Computed values

AgCu9 (Cmmm), neutral C interstitial, 50-atom cell, Cu-rich
functional: MACE-MPA-0 (machine-learned potential)
defect formation enthalpy ΔHf: 2.28 eV

Ag7Cu (P-1), neutral Cu-on-Ag antisite (site 1 of 4), 24-atom cell, Cu-rich
functional: GAM
remark: doubtful: it includes the strain energy of another functional's geometry
defect formation enthalpy ΔHf: 0.07 eV

Pt4S4Se3Te (Pm), neutral Pt vacancy (site 3 of 4), 24-atom cell, from the pure elements
functional: MACE-MPA-0 (machine-learned potential)
remark: doubtful: it includes the strain energy of another functional's geometry
defect formation enthalpy ΔHf: 2.40 eV

MgPtSn (F-43m), V_Pt[0] defect, pure-element reservoirs, 24-atom supercell
functional: optB86b-vdW
remark: doubtful: it includes the strain energy of another functional's geometry
defect formation enthalpy ΔHf: 2.18 eV